First-principles data

| compound | symmetry | system | theory | remark | result |
|---|---|---|---|---|---|
| hexagonal lanthanum oxide | P-3m1 | nitrogen dopant on an oxygen site complexed with a germanium dopant on a lanthanum site (N_O–Ge_La), charge 0, at a 4-fold site of O, C1 but nearly Cs symmetry | PBEsol at r²SCAN's lattice | - | bond length r(N–Ge) in the defect centre 1.802 Å |
| amorphous oxide with a metal composition of In:Ga:Zn = 1:1:4 | - | O atom (neighbours Ga at 1.87 Å (which has 4 O), Ga at 1.91 Å (5 O), Zn at 2.02 Å (4 O)), defect-free, quenched sample 6, 1 eV broadening, energy scale calibrated to ZnO's measured peak | r²SCAN with half a core hole | such values missed their lab check; a learned potential made the glass | oxygen K-edge XAS onset (0.25 Mb cross-section threshold) 532.47 eV; E_centroid (O K-edge XAS, 528–548 eV) 538.86 eV; O K-edge XAS peak position (1st of 3 peaks) 535.9 eV; O K-edge photoabsorption peak location (no. 2 of 3) 537.6 eV; O K-edge XANES peak position (peak 3 of 3) 540.5 eV |
| [Pb(H3SiO4)(OH)(H2O)2] (solvent: water) | - | seesaw, singlet, ligand bound by 1 O, protonated at O ×3; ligand, in any protonation state: silicate | B3LYP-D4/C-PCM with no outer waters | - | harmonic frequency of the highest-energy normal mode 3832 cm⁻¹ |
| anatase TiO2 | I41/amd | Co on Ti's site, net spin 2 μB at charge +1 and 1 μB at charge 0 | HSE06 | the same atoms are lower as another defect | mass-weighted lattice relaxation ΔQ between the +1 and 0 charge states 2.60 amu^½ Å; ΔR_max between charge states +1 and 0 0.28 Å |
| reaction Ru(C2H5)Cp(CO)2* → Ru(C2H4)Cp(CO)2* + H* on Ru(10-15) precovered with 1.8 (Cp) per nm² | - | 1.69 nm² cell | rev-vdW-DF2 | this method missed its lab check on clean surfaces' barriers; the barrier may be far too high, as the path may not begin at the reactant's lowest pose | activation energy (Ea) relative to the adsorbed reactant state 1.14 eV; transition-state energy referenced to the vapour-phase reactant -2.00 eV |
| CoCp(CO)2 adsorbed on Si(111), with one CH3 on each top Si atom | - | coverage 0.87 per nm², intact | r²SCAN+rVV10 in VASP | not checked against measurements | electronic adsorption energy ΔE_ads, exothermic negative -0.44 eV |
| threefold-coordinated Si atom bonded to two Si and one O, close to the HfSiO4/Si(001) interface | - | 0.6 Å into the Si from interface 2, the lower (001) face of Si against HfSiO4, total charge 0, reaction: Si-Cl + H2O → Si-OH + HCl | HISS | one path at one site in one model; the molecule starts bonded to another atom; not checked against measurements | energy change of the reaction (products minus reactants) 1.43 eV |
| (001) facet of monoclinic-phase HfO2, fluorinated to 7.6 bridging F per nm² | - | C atom (bonded to 3 H and C; C-C 1.54 Å) of intact adsorbed ZnEt2, coverage 0.95 per nm² | PBEsol ΔSCF on r²SCAN+rVV10 geometries | not checked against measurements; one of several forms of this termination; the surface is metastable, as it has a lower form | C 1s BE shift relative to C bonded to 3 H and C in isolated gas-phase DEZ -0.52 eV |
| SiF2I2* on tetragonal MoSi2(110) (Mo/Si termination) | - | - | detailed balance with unit sticking on r²SCAN+rVV10//rev-vdW-DF2 | the same calculation in rev-vdW-DF2 missed its lab check on binding energies | log10 of the thermal desorption rate constant k_des in s⁻¹ at 200 °C -4.7; log10 of the thermal desorption rate constant k_des in s⁻¹ at 300 °C -0.9; log10 of the thermal desorption rate constant k_des in s⁻¹ at 400 °C 1.7 |
| F-43m GaP with [Be_Ga] = 1.5×10²¹ cm⁻³ (6.25% of Ga sites) | - | periodic array of neutral dopants, at the undoped r2SCAN lattice, no spin-orbit coupling | r²SCAN | not checked against measurements | dopant scattering strength for holes 0.29 eV from the band edge at scattering vector 0.81 Å⁻¹, as rms matrix element times cell volume 17 eV Å³ |
| third intermediate in the aqueous oxidation of the Si-Si bond of SiF3-SiH3 (a cluster model of silicon) by HO2⁻ | - | 3 further explicit waters, etchant at 1 mol/L, multistep oxidation; at this point: adduct | ωB97M-V/SMD//B3LYP-D4 | - | IAO charge q(Si) of the leaving atom 0.27 e; WBI(Si–O, new bond) 0.55 |
| HCl adsorbed on Mo(321) already carrying 7.2 Cl adatoms per square nanometre | - | 1.11 nm² cell | rev-vdW-DF2 | this method missed its lab check on clean surfaces | adsorbate binding energy (negative = attractive) -0.22 eV |
| gaseous MeCN | - | name: acetonitrile | G0W0@ωB97X-D3(BJ)//ωB97X-D3(BJ) | - | binding energy of occupied level 1 counted down from the HOMO, degenerate levels counted once 12.6 eV; binding energy of occupied level 2 counted down from the HOMO, degenerate levels counted once 13.4 eV; binding energy of occupied level 3 counted down from the HOMO, degenerate levels counted once 16.4 eV; binding energy of occupied level 4 counted down from the HOMO, degenerate levels counted once 17.6 eV |
| delafossite platinum cobaltate | - | - | PBEsol | not checked against measurements | total EPC strength λ 0.0621; transport e-ph coupling strength in the a direction, λtr,a 0.0644; transport EPC constant λtr (c axis) 0.0582; logarithmically averaged phonon energy ħω_log 16.7 meV |
| Al(CH3)2Cl* → Al(CH3)2* + Cl* on Al/Ru-terminated RuAl(110) | - | - | r²SCAN+rVV10//rev-vdW-DF2 | this method puts whole depositions too far uphill; the slab's lower magnetic state isn't used | ΔEr (each adsorbed species calculated separately) -0.10 eV |
| Al(CH3)Cl2/CoAl(110) adsorption system (Al/Co-terminated, 13.2 Al/nm² preadsorbed) | - | 0.91 nm² cell | rev-vdW-DF2 | a bond is so stretched that an adsorbate may be little more than its pieces | shortest bond from adsorbate Al to surface Al 2.61 Å; closest Cl(ads)–Al(surf) contact 2.42 Å; internal Al-C bond length of the adsorbate 1.97 Å; internal C-H bond length of the adsorbate 1.10 Å; internal Al-Cl bond length of the adsorbate 2.72 Å |